Task: estimate the HSE06 result for LaY3S4 (Pm-3m, No. 221).
Answer: calculated electronic band gap 0.0 eV

Task: estimate the r2SCAN+rVV10 result for Na3CmI6 (C2).
Answer: formation enthalpy -1.5 eV per atom

Q: What does r²SCAN give for WNi4Rh (C2/m)?
A: The net magnetic moment μ is 0.3 μB/atom.

Task: estimate the r²SCAN result for Sc2WC2 (C2/c).
Answer: DOS at the Fermi level 0.39 per eV per atom

Task: estimate the r²SCAN result for NiPt8Al2 (C2/m, No. 12).
Answer: elastic constant C46 -1.0 GPa

Task: estimate the r²SCAN result for Sr2MgIn (Cmcm, No. 63).
Answer: mean Bader effective charge QB of Sr 1.21 e, mean Bader effective charge QB of Mg 0.45 e and mean Bader effective charge QB of In -2.86 e

Task: estimate the r²SCAN result for SrMgZn2O4 (I-42m, No. 121).
Answer: B0 103 GPa

Q: What does r2SCAN shifted to the HSE06 gap give for SrZrO3 (R-3c)?
A: The refractive index in the long-wavelength limit is 1.98, the ε_inf is 3.92, the real part of the complex refractive index at 589 nm is 2.02, the birefringence Δn at long wavelengths is 0.027, the refractive-index anisotropy at 589 nm is 0.029 and the Abbe number is 38.